Computed values

Calculations on amorphous InGaZnO4 of low density (5.53 g/cm³) with HSE06 (remark: a learned potential made the glass; not checked against measurements) yield an average effective electron mass of 0.279 mₑ.